Formula & Space group & System & Theory & Result \\
\hline
InGa2P3 & I-4m2 & +1.2% biaxial strain in the (001) plane & PBEsol+D3 & strain energy Es 2.177 meV/atom; mean in-plane stress (negative in compression) 1.345 GPa \\
TiCu4ZnAl2 & P4/mmm & - & PBEsol & lowest Γ-point phonon frequency excluding acoustic modes (imaginary reported as negative) 96.37 cm-1; ab-plane electron-phonon resistivity at 300 K 15.56 μΩ-cm; phonon-limited electrical resistivity ρc at 300 K 19.34 μΩ-cm; λep 0.291; 300 K electron mean free path 8.116 nm \\